DFT results

[DD-r2SCAN + one-dimensional multiphonon theory with HSE06 coupling] β-Si3N4, interstitial titanium, net spin moment: 1 μB for charge -1, 0 μB for charge -2 (remark: one charge is never the lowest (negative U); a lower electronic state was found; such values missed their lab check badly, and real capture can be far faster): direct multiphonon capture cross-section at 300 K (electron capture at charge -1) = 4.1e-18 cm²
[TASK on r2SCAN geometries] Si-site-doped SiGe (F-43m) with 7.3×10²⁰ Sb atoms per cm³ (3.12% of that sublattice), neutral dopants arranged periodically in an ordered alloy, fixed undoped r2SCAN cell, without spin-orbit interaction (remark: not checked against measurements): shift of the valence band edge on doping (aligned at the host's cores) = -0.044 eV, spectral weight kept by the valence band edge = 99 %, share of the valence band edge on Sb = 2.7 %, shift of the conduction band edge on doping (aligned at the host's cores) = -0.075 eV, spectral weight kept by the conduction band edge = 98 %, share of the conduction band edge on Sb = 4.5 %
[ωB97M(2) with measured sublimation enthalpies and rev-vdW-DF2's formation energy of the solid] reaction Sc(MeCp)3(g) + 3 Al(CH3CH(CH2)CH3)3(g) → Al3Sc(s) + 3 cyclo[C(CH2)CHCHCHCH](g) + 9 CH3C(CH2)CH3(g) + 6 H2(g) (remark: the same calculation in ωB97M-V missed its lab check): reaction enthalpy at 298 K = 11.63 eV
[r2SCAN+SOC + Boltzmann transport with a constant mean free path] CuTe2 in Pa-3, r2SCAN structure (remark: the same calculation in r2SCAN missed its lab check): apparent carrier density from the size of the mean Hall coefficient at 295 K = 48.0 ×10²² cm⁻³, Hall mobility at 295 K per nm of mean free path = 0.0587 cm²/(V s)
[ωB97M-V//ωB97X-D3(BJ)] removal of one oxygen atom from an isolated AsOBr3 molecule to leave AsBr3 (remark: not checked against measurements): bond dissociation energy at 0 K = 2.91 eV
[LC-ωPBE] Si dangling bond (backed by two Si and one O) near the interface of SiO2 on Si(001) (model 3), 0.7 Å into the Si from interface 2, total charge 0, reaction: Si• + H2O → Si-OH + H (remark: one path at one site in one model; the released atom ends up bonded, not free; an end point may not be fully relaxed; more than one step, with one saddle converged; the path dips below its end; not checked against measurements): reverse barrier = 0.87 eV
[rev-vdW-DF2//r2SCAN+rVV10] amorphous HfO2 with 6.7 OH per nm², reaction [C11H19O2]* + HfCl4 → Cl* + [C11H19O2]HfCl3* at a full inhibitor layer of 2,2,6,6-tetramethyl-3,5-heptanedione (enol) (bound by Hthd + OH* → C11H19O2* + H2O; 1.7 per nm²), 1.19 nm² cell (remark: not checked against measurements; an unconfirmed saddle; one patch of a glass that a learned potential made): transition-state energy (relative to the separated reactants) = 0.20 eV, activation barrier (from the adsorbed state) = 0.55 eV
[HSE] ZnInGaO4 in R3m, #160, silver substitutional on zinc: distance from the Ag atom to its nearest neighbour, O (charge +2) = 1.98 Å, displacement of the Ag atom from the lattice site (charge +2) = 0.18 Å, distance from the Ag atom to its nearest neighbour, O (charge +1) = 1.98 Å, displacement of the Ag atom from the lattice site (charge +1) = 0.18 Å, distance from the Ag atom to its nearest neighbour, O (charge 0) = 2.08 Å, displacement of the Ag atom from the lattice site (charge 0) = 0.09 Å
[rev-vdW-DF2] reaction Ta((CH3)3CN)(N(CH3)2)3* → Ta((CH3)3CN)(CH3NCH2)(N(CH3)2)2* + H* on Al-terminated Al3Ta(110) (remark: this method puts whole depositions too far uphill): reaction energy (each species adsorbed separately) = 0.06 eV
[rev-vdW-DF2] reaction IrCl3* + B* → IrCl2* + BCl* on the Ir(111) surface (remark: this method puts whole depositions too far uphill; a bond is so stretched that an adsorbate may be little more than its pieces): reaction energy (each species adsorbed separately) = -0.92 eV
[HSE] hydrogen interstitial close to the amorphous Al2O3/amorphous In3GaZn2O8 interface, distance to interface 1 = 0.5 Å, in a-In3GaZn2O8, CN(O) = 1 at q = +1, CN(In) = 1 and CN(Zn) = 1 at q = -1 (remark: one site in one model; its depth differs with its charge): net spin moment (charge state +1) = 0.00 μB, length of the H atom's shortest bond, to O (charge state +1) = 0.968 Å, intrinsic atomic orbital (IAO) charge of the H atom (charge state +1) = 0.39 e
[r2SCAN+rVV10] pseudomorphic Au overlayer on W(100), 3 ML (remark: the slab's magnetism may be an artefact): work function = 5.04 eV, shortest distance from the first layer to substrate W = 2.81 Å, Bader charge per atom of the first layer = -0.46 e, magnitude of the top layer's Hirshfeld spin moment per atom = 0.00 μB, top layer's d-band centre relative to the Fermi level = -3.36 eV
[optB88-vdW//rev-vdW-DF2] MoI3 on Si-terminated hexagonal MoSi2(10-11) (remark: the same calculation in rev-vdW-DF2 missed its lab check on binding energies; the surface itself rearranges; some starts fell apart, so it may be short-lived): harmonic free energy of adsorption at 10 Pa (200 °C) = -2.82 eV, harmonic free energy of adsorption at 10 Pa (300 °C) = -2.51 eV, harmonic free energy of adsorption at 10 Pa (400 °C) = -2.21 eV
[LAK on r2SCAN geometries] amorphous In-Ga-Zn oxide (In:Ga:Zn = 1:3:2), O atom (bonded to 1 In, 1 Ga and 1 Zn at 1.84 to 2.09 Å), defect-free, quenched sample 4 (remark: such values missed their lab check; a learned potential made the glass): quadrupole coupling C_Q of ¹⁷O = 4.67 MHz
[r2SCAN-D4//ωB97X-D3(BJ)] the gas-phase dissociative ionization e⁻ + IrO2H2 → IrO2H + H⁺ + 2 e⁻ (remark: not checked against measurements): thermochemical threshold energy at 0 K = 15.63 eV
[transition-state theory on optB88-vdW//r2SCAN+rVV10] Cl/Si0.5Ge0.5(100)-(2×1) (two Cl per dimer, one on each atom), reaction SiH3Me → SiH2Me* + H* (SiH3Me = methylsilane), at a gas pressure of 10 Pa, in a 1.22 nm² simulation cell (remark: r2SCAN+rVV10 missed its lab check on sticking probabilities; one random arrangement of the alloy; with estimated vibrations): log10 of the rate constant of the reaction from the adsorbed state in s⁻¹ (250 °C) = -5.3
[r2SCAN+rVV10] H-Ge(100) surface (2×1, 1 H on each dimer atom), etch step (*Ge)2(*GeH)GeH + H2O(g) + H2O(g) → (*Ge)2GeH(OH) + *GeH2 + H2O(g) (H2O breaking the Ge-Ge dimer bond, with a second H2O as the proton's relay), in-plane cell area of 1.28 nm²: zero-point correction to the activation barrier (from the adsorbed state) = 0.02 eV, zero-point correction to the transition-state energy (relative to the separated reactants) = 0.15 eV, zero-point correction to the co-adsorption energy of both molecules before reaction = 0.13 eV, zero-point correction to the reaction energy (from the separated reactants to the separated products) = -0.02 eV
[rev-vdW-DF2] surface reaction SiOC(CH3)(CHC(CH3)(O))(ads) → acac(ads) + Si(ads) on Co(0001), acac: acetylacetonate (remark: this method missed its lab check): activation barrier from the adsorbed reactant = 0.40 eV
[scalar-relativistic r2SCAN] P–Xe pair (neutral atoms, isolated), lowest state found, a positive value means Xe is the positive end of the dipole: dipole moment (1.2 Å apart) = 1.86 D, dipole moment (1.3 Å apart) = 1.99 D, dipole moment (1.4 Å apart) = 2.28 D, dipole moment (1.5 Å apart) = 2.60 D, dipole moment (1.6 Å apart) = 2.90 D, dipole moment (1.8 Å apart) = 3.34 D
[rev-vdW-DF2] the reaction Rh(CH2CHCHCH2)(Cp)* → Rh(CH2CHCHCH)(Cp)* + H* on Rh(111) (remark: this method missed its lab check; DFT didn't follow the whole path): activation barrier from the adsorbed reactant = 0.63 eV, energy of the transition state relative to the gas-phase reactant = -2.21 eV
[a collision-limit estimate on ωB97M-V//PBE0-D3(BJ)] gas-phase reaction [Ge(OH)2]2 → 2 Ge(OH)2 (remark: not checked against measurements): log10 of an upper bound on the high-pressure rate constant in s⁻¹ (200 °C) = 8.3, log10 of an upper bound on the high-pressure rate constant in s⁻¹ (300 °C) = 10.1, log10 of an upper bound on the high-pressure rate constant in s⁻¹ (400 °C) = 11.3
[harmonic transition-state theory on rev-vdW-DF2] the reaction C2H6* → C2H5* + H* on Hf/N-terminated HfN(100) (remark: this method missed its lab check on barriers; the program warned about an electronic state): log10 of the forward rate constant in s⁻¹ (200 °C) = -0.2, log10 of the forward rate constant in s⁻¹ (300 °C) = 1.9, log10 of the forward rate constant in s⁻¹ (400 °C) = 3.3, log10 of the backward rate constant in s⁻¹ (300 °C, per site at unit coverages) = 0.1, log10 of the reaction probability per collision from the gas (300 °C) = -10.3
[binary-encounter-Bethe (BEB) theory on Hartree-Fock orbitals with an ωB97M-V threshold] gaseous SeMe(SiH3), name: methyl(silyl)selenium (remark: not checked against measurements): electron-impact ionization rate coefficient (Maxwellian electrons, kT = 2 eV) = 5.2e-16 m³/s, electron-impact ionization rate coefficient (Maxwellian electrons, kT = 3 eV) = 3.5e-15 m³/s, electron-impact ionization rate coefficient (Maxwellian electrons, kT = 5 eV) = 2e-14 m³/s, electron-impact ionization rate coefficient (Maxwellian electrons, kT = 10 eV) = 9.3e-14 m³/s
[RPBE//r2SCAN+rVV10] hydroxylated β-Ga2O3(010), with 5.8 terminal OH and 5.8 bridging OH per nm², after replacing 0.7 OH per nm² by Cl, 1.37 nm² cell: shift of the vacuum level from the unmodified surface (against the potential deep in the slab) = 0.32 eV
[r2SCAN+rVV10] Ce-doped polar orthorhombic Hf0.5Zr0.5O2 (Pca2₁) with Ce on 18.8% of cation sites, no applied stress, one SQS realization with cell contents Hf13Zr13Ce6O64: mean static permittivity (at fixed strain) = 27.5, static permittivity along the long axis a (at fixed strain) = 23.0, static permittivity along b (at fixed strain) = 27.8, static permittivity along the polar axis c (at fixed strain) = 31.6
[r2SCAN+rVV10] short-circuited TiC(001)/BaTiO3(001)/TiC(001) heterostructure with BaTiO3 in the tetragonal P4mm phase, 17 cation planes thick, ending in TiO2, rock-salt TiC strained to fit the film, abrupt single-domain model, planes counted from the interface that the polarization points away from (remark: not checked against measurements; the electrode is strained by up to 8.2%): density of states at the Fermi level in cation plane 7 = 7.1e-05 per eV per cation, density of states at the Fermi level in cation plane 8 = 1.4e-06 per eV per cation, density of states at the Fermi level in cation plane 9 = 0.00020 per eV per cation, density of states at the Fermi level in cation plane 10 = 6.8e-06 per eV per cation, density of states at the Fermi level in cation plane 11 = 0.0015 per eV per cation, density of states at the Fermi level in cation plane 12 = 5.1e-05 per eV per cation
[r²SCAN] O at the coincidence interface of Rh(111) with O-terminated α-quartz SiO2(0001), most stable site, one solute atom per 0.81 nm², matched at 13:4 surface cells, rotated by 13.9°, SiO2 strained by -1.5% and -1.5% (remark: an idealized interface, with no sites tried inside the SiO2): shortest O-Rh distance from the solute = 1.89 Å, shortest O-O distance from the solute = 2.46 Å, Bader charge of the O solute = -0.76 e, Voronoi volume of the O solute = 11.7 Å³
[r2SCAN ΔSCF on r2SCAN+rVV10 geometries] amorphous Al2O3 with 7.2 F atoms/nm², surface O atom (bonded to O and 3 Al; 3.6 Å below the adsorbate-free surface's top heavy atom) beside reacted XeF2 (split into Xe (with no bond to the surface) and 2 × F (on Al)), adsorption density 0.90 nm⁻² (remark: its lab check passed, but had no case like this; one small patch, and a learned potential made the glass; the surface is metastable, as it has a lower form; other products may be lower): initial-state part of the O 1s shift (relative to the substrate's own line) = 2.26 eV
[transition-state theory on HSE06-D3(BJ)//r2SCAN+rVV10 with a ωB97M-V cluster correction] α-quartz SiO2(0001) with 9.7 geminal silanols per nm², etch step (*O)SiF3 + NH3(g) → *OH + SiF3(NH2)(g) (NH3 breaking the last Si-O back bond; once the site has reacted with 1 HF), 1.44 nm² cell (remark: r2SCAN+rVV10 missed its lab check on barriers; a higher saddle may lie on the way; the products lie above the transition state): log10 of the rate of crossing the barrier in s⁻¹ (from the gas at 1 Torr, per free site, 250 °C) = -4.7, log10 of the rate of crossing the barrier in s⁻¹ (from the gas at 1 Torr, per free site, 600 °C) = -1.9, log10 of the rate constant of crossing the barrier in s⁻¹ (from the adsorbed state, 25 °C) = -11.2, log10 of the rate constant of crossing the barrier in s⁻¹ (from the adsorbed state, 250 °C) = -1.2, log10 of the rate constant of crossing the barrier in s⁻¹ (from the adsorbed state, 600 °C) = 4.1
[LAK + defect scattering theory] Mo in Im-3m, #229, substitutional beryllium dopant: residual resistivity in the dilute limit = 6.08 μΩ cm per at.%
[HSE06 on r2SCAN+rVV10 geometries] wurtzite GaN alloyed with Lu at 33.3% of the cation sites, (0001) film, in-plane biaxial strain 0%, a single quasi-random Ga32Lu16N48 configuration (remark: this method missed its lab check): calculated band gap (counting any defect levels) = 3.2 eV
[scalar-relativistic r2SCAN] Ne–Na pair (neutral atoms, isolated), Na → Ne (at rest), vs. E_lab, classical scattering on the repulsive part of V(r), lowest state found (remark: not checked against measurements): nuclear stopping cross section (at 214 eV) = 241 eV Å², nuclear stopping cross section (at 642 eV) = 336 eV Å², nuclear stopping cross section (at 2139 eV) = 466 eV Å², nuclear stopping cross section (at 6418 eV) = 550 eV Å²